Computed values

Within PBEsol, rutile TiO₂–SnO₂ with (101) superlattice ordering (1 and 3 cation planes in turn, stress-free, space group Pc, the ideal rutile cell's axes) (remark: the same calculation in PBEsol on the r2SCAN+rVV10 structure missed its lab check) is found to have an electronic dielectric constant along a of 4.89, an optical dielectric constant along the b axis of 4.99 and an ε_∞ (E ∥ c) of 5.46.
A complex of aluminum at the hafnium position and tungsten at the hafnium position in HZO (Pc, #7) (polar orthorhombic phase, Hf and Zr in alternate (001) planes, charge 0, spin 1/2, about C1 symmetry, nucleus: Hf with 7 O at 2.03 to 2.26 Å, 3.79 Å from the atom with the most spin) was studied in PBEsol on HSE06 geometries (remark: hardly checked against measurements for such a metal; the isotropic part lacks core polarization), where its A_iso(¹⁷⁷Hf) equals 3.91 MHz and its dipolar ¹⁷⁷Hf hyperfine coupling constant T (A∥ = a_iso + 2T) equals 0.42 MHz.
An O atom (bonded to 1 In and 2 Ga; 2.86 Å from the defect) at an O vacancy with one H 3.4 Å away (charge -1; as H on metal; the missing O was bonded to 2 In, 1 Ga and 1 Zn; the metals nearest to the vacant site are In at 1.5 Å, In at 1.8 Å, In at 2.6 Å, In at 2.8 Å and Ga at 3.4 Å) in a-In–Ga–Zn–O with cation ratio In:Ga:Zn = 2:3:1 was studied in HSE06 on r²SCAN geometries (remark: such values missed their lab check; a learned potential made the glass; metals trap two of the electrons, and in HSE06 such forms are almost never as stable as charge +1), where its ¹⁷O quadrupole coupling C_Q (eQV_zz/h) equals 4.87 MHz.
Within rev-vdW-DF2, the elementary step CH₃N(CH₂)CHCH(O)N(CH₃)CH₃* + * → CH₃N(CH)CHCH(O)N(CH₃)CH₃* + H* on Co(0001) (remark: not checked against measurements) is found to have a reaction energy with each species adsorbed separately of -0.24 eV.
A surface Si atom (bonded to 4 O, and to N of the adsorbate; 3.1 Å below the adsorbate-free surface's top heavy atom) beside intact adsorbed BuNH2 on F/a-SiO₂ at 4.1 F atoms nm⁻² (coverage 0.69 per nm²) was studied in r²SCAN ΔSCF on r²SCAN+rVV10 geometries (remark: its lab check passed, but had no case like this; one small patch, and a learned potential made the glass; the surface is metastable, as it has a lower form), where its BE(Si 2p3/2) relative to E_vac of the surface prior to adsorption (single-line experimental calibration) equals 109.30 eV, its Si 2p3/2 core-level shift with respect to the substrate line equals -0.21 eV, its Si 2p3/2 initial-state shift vs. the substrate line equals 0.08 eV and its ΔBE_final(Si 2p3/2) vs. substrate peak equals -0.29 eV.
Within LC-ωPBE-D3(BJ)/SMD//B3LYP-D4, the aqueous reaction Si(OH)F₂-NHSiH₃ + H₃PO₄ + H₃O⁺ (Si–N cleavage, silicon nitride cluster model) (3 further explicit waters, etchant at 1 mol/L, its parts already together, an alternative to the lowest path found, associative path) (remark: this method missed its lab check; rough, as a constrained structure stands in for a saddle; ωB97M-V's Si-N barriers are far below those from measured etch rates) is found to have a ΔG‡ at 25 °C (maximum rise in G from the reactants or any prior minimum) of 53.7 kJ mol⁻¹.
diffusion of zinc in bulk ruthenium was studied in r2SCAN (remark: this method missed its lab check), where its ΔE_sub of Zn relative to the most stable Zn state there equals 0.00 eV and its energy of substitutional Zn paired with an Ru-site vacancy, relative to the lowest-energy Zn state there equals 2.55 eV.
One N2 molecule in amorphous La2Si2O7 (at one cell's bottleneck, in a ring of 2 La, 3 Si and 5 O atoms, centred 0.7 Å from the nearest atom of the undisturbed glass, closest contact N to O 2.47 Å, at the transition state) was studied in r²SCAN+rVV10 (remark: a learned potential made the glass; bonds of the glass change), where its net Bader charge on the molecule equals -0.11 e, its internuclear distance of the molecule's bond equals 1.122 angstrom, its maximum displacement magnitude among the glass matrix atoms equals 2.22 angstrom, its glass strain energy equals 1.41 eV and its host distortion energy retained after the gas is removed equals 0.12 eV.
Within r2SCAN, the O interstitial at the a-SiO₂/a-InGaZnO₄ interface, structural model 2 (4.0 Å into the amorphous InGaZnO4 from interface 2, bonded to 2 In + 1 Zn at charge +1, bonded to 2 In + 1 Zn at charge -2, Fermi level at the VBM of amorphous InGaZnO4, against O2 molecules) (remark: one site in one model; the defect moves or rebonds away from this site; not checked against measurements) is found to have a formation energy of the +1 charge state of 0.02 eV and a formation energy of the 0 charge state of 0.28 eV.
Within RPBE, calcium oxide (Fm-3m, #225) (in tension along [100], other stresses relaxed) (remark: past the first instability in r2SCAN) is found to have a σ_true at 10% tensile strain of 7.96 GPa, a σ_true at 12.5% tensile strain of 8.56 GPa, a σ_true at 15% tensile strain of 8.86 GPa, a σ_true at 17.5% tensile strain of 8.93 GPa, a σ_true at 20% tensile strain of 8.83 GPa and a σ_true at 22.5% tensile strain of 8.61 GPa.
The ligand transfer F* + BCl3 → Cl* + BFCl2, which hands Cl to a top Al atom (originally bonded to 5 F) on α-phase AlF₃(11-20) (1.39 nm² cell) was studied in r²SCAN+rVV10 (remark: not checked against measurements), where its adsorption energy of the unreacted molecule (negative = exothermic) equals -1.31 eV, its E_rxn, isolated reactants to isolated products equals -0.33 eV, its reaction energy from the separated reactants to the adsorbed products, before desorption equals -1.06 eV and its product desorption energy equals 0.73 eV.
Within r2SCAN, a complex of oxygen at the phosphorus position and oxygen at the phosphorus position in ZB indium phosphide (charge +2, C2v symmetry, local vibrational mode: the 3rd highest of 6, shared by the defect's O and O) (remark: the structure may be metastable in r2SCAN) is found to have a harmonic wavenumber of 384 1/cm, a harmonic frequency calculated in the 64-atom host supercell with one k-point of 385 1/cm and a harmonic frequency with ¹⁸O replacing ¹⁶O at both O sites of the defect of 365 1/cm.
the reaction Hf(cyclo[CCHCHCHCH])(NH)Cl* → Hf(cyclo[CCHCHCHCH])Cl* + NH* on Hf/N-terminated HfN(100) was studied in r²SCAN+rVV10//rev-vdW-DF2 (remark: this method puts whole depositions too far uphill), where its reaction energy with each species adsorbed separately equals 1.64 eV.
Within HSE06, titanium adatom on a single layer of TiS₃ in vacuum, with no substrate (remark: depends on the cell's size; such values missed their lab check) is found to have a double donor level (2+/+) above E_v of -0.07 eV, a double donor level (2+/+) below E_c of 1.16 eV and a vacuum-referenced (+2/+1) charge transition level of -5.84 eV.
interstitial O near the interface of amorphous HfO2 on amorphous SiO2 (5.3 Å into the amorphous HfO2 from interface 1, bonded to 2 O at charge +2, bonded to 3 Hf at charge -2) was studied in r2SCAN (remark: one site in one model; the defect moves or rebonds away from this site; not converged with the cell's size; the same calculation in HSE06 missed its lab check), where its effective U for charge state +1 equals -0.32 eV, its effective U for charge state 0 equals 1.16 eV and its effective U for charge state -1 equals -0.77 eV.
Within RPBE//r²SCAN+rVV10, the reaction O-H* + BEt3 → O-BEt2* + C2H6 (first ligand exchange) on hydroxylated α-Al₂O₃(0001) surface with 15.3 nm⁻² of bridging OH (1.37 nm² cell) (remark: r2SCAN+rVV10 missed its lab check on barriers; a higher saddle may lie on the way; other bonds change too) is found to have an intrinsic activation energy (adsorbed state to transition state) of 2.18 eV, an energy of the transition state with respect to the infinitely separated reactants of 2.60 eV, a reverse barrier from the adsorbed products of 2.82 eV and an overall E_a (max. rise from any state to a later state, incl. desorption) of 2.60 eV.
An O atom (bonded to 2 Ga and 2 Zn; to 2 Ga and 1 Zn without the defect; 2.91 Å from the defect) at an O vacancy holding two H (charge +2; as one H on metal and a hydroxyl; the missing O was bonded to 2 Ga and 1 Zn; nearest metals Ga at 1.5 Å, Zn at 2.4 Å, Ga at 2.5 Å, Zn at 3.1 Å and Zn at 3.3 Å) in a-Ga-Zn-O (cation ratio Ga:Zn = 1:1) was studied in r2SCAN (remark: such values missed their lab check; a learned potential made the glass), where its ¹⁷O quadrupole coupling C_Q (eQV_zz/h) equals -2.88 MHz and its quadrupolar asymmetry parameter η_Q equals 0.84.
Within r²SCAN molecular dynamics, a recoiling O atom in MgO (Fm-3m) (bonded to 6 Mg, 184-atom cell at 0 K, kicked along [0.63 1 -0.58], 40° from pointing at a bonded neighbour, on a line that passes 0.9 Å from the Mg atom 3.5 Å ahead, one trajectory after a recoil of 81 eV) is found to have a PKA kinetic energy at t = 312.9 fs of 0.03 eV.
Within binary-encounter-Bethe (BEB) theory on Hartree-Fock orbitals with an ωB97M-V threshold, gaseous Fe(NO)2 (name: dinitrosyliron) (remark: not checked against measurements; its ionization threshold is unsure; spin-contaminated) is found to have a total ionization cross section at an incident electron energy of 70 eV of 8.29 Å², a total ionization cross section at an incident electron energy of 100 eV of 8.59 Å², a total ionization cross section at an incident electron energy of 200 eV of 7.61 Å², a total ionization cross section at an incident electron energy of 500 eV of 4.94 Å² and a total ionization cross section at an incident electron energy of 1000 eV of 3.14 Å².
An O atom (bonded to 1 In and 2 Ga; 2.51 Å from the defect) at interstitial H (charge -1; as H on metal; nearest metals Ga at 1.6 Å, Ga at 2.0 Å, Ga at 2.9 Å, Ga at 3.0 Å and In at 3.1 Å) in a-In-Ga-O (cation ratio In:Ga = 1:2) was studied in r2SCAN (remark: such values missed their lab check; a learned potential made the glass; usually not the lowest form at this charge), where its ¹⁷O quadrupole coupling C_Q (eQV_zz/h) equals 5.30 MHz and its quadrupolar asymmetry parameter η_Q equals 0.29.
Within r²SCAN with a full core hole, an O atom (neighbours Ga at 1.80 Å (which has 4 O), Ga at 1.84 Å (4 O), Ga at 2.10 Å (5 O); 2.5 Å from the defect) at an O vacancy (charge 0; the missing O was bonded to 4 Ga; nearest metals Ga at 1.2 Å, Ga at 1.7 Å, Ga at 2.2 Å, Ga at 2.5 Å and Ga at 3.5 Å) in amorphous Ga2O3 (remark: such values missed their lab check; a learned potential made the glass) is found to have an O K-edge absorption onset shift relative to the same atom without the defect of -0.02 eV and a ΔE_centroid (O K-edge XAS, relative to the same atom without the defect) of -0.23 eV.
Within LAK on r²SCAN geometries, a Zn atom (with a share of the trapped electrons; neighbours O at 1.96, 1.96 and 1.97 Å; H at 1.61 Å; nearest metal Zn at 2.83 Å; 1.61 Å from the defect) at an O vacancy holding one H (charge -1; as H on metal; the missing O was bonded to 2 In and 2 Zn; nearest metals Zn at 1.5 Å, In at 1.7 Å, Zn at 2.1 Å, In at 2.5 Å and In at 3.5 Å) in a-In–Ga–Zn–O with cation ratio In:Ga:Zn = 2:1:3 (remark: such values missed their lab check; a learned potential made the glass; it may ionize in a larger cell; metals trap two of the electrons, and in HSE06 such forms are almost never as stable as charge +1) is found to have a C_Q(⁶⁷Zn) of 21.9 MHz and a quadrupolar asymmetry parameter η_Q of 0.67.
Within rev-vdW-DF2, the elementary step Al(C₂H₅)₃* ⟶ Al(C₂H₅)₂* + C₂H₅* on Al₃Ta(110) (Al termination) precovered with 7.2 CH₃/nm² (1.4 nm² cell) (remark: this method missed its lab check on clean surfaces' barriers; it may split as it lands; the layer has a lower arrangement that the search missed; only an estimate, as no saddle converged) is found to have a forward activation barrier from the adsorbed reactant of 1.69 eV.
Within r²SCAN+rVV10 on rev-vdW-DF2 geometries, an ordered monolayer of the thiol C12H26S (R-SH → RS* + ½ H2, R = dodecyl) on uncoated W₂N(001) in the tetragonal β-Mo₂N structure type (remark: this kind of calculation missed its lab check) is found to have a grafting density σ with the lower energy per molecule (tested at 3.64 and 5.46) of 3.64 molecules/nm².